W (110), bare, tetrakis(dimethylamido)hafnium adsorbed on a full inhibitor layer of N,N-dimethylaniline (bound by PhNMe2 → C8H10N* + ½ H2; 2.0 per nm²), 1.48 nm² of surface per supercell
functional: optB88-vdW//r2SCAN+rVV10
remark: not checked against measurements
adsorption energy for molecular (undissociated) adsorption, negative if favorable: -1.05 eV